Computed values

We ran SCAN+rVV10 on the (11-20) surface plane of calcium ruthenium oxide (CaRu₂O₆) (space group P-31m) (d_slab = 10.4 Å) and found that its E_vac − E_CBM is 5.2 eV.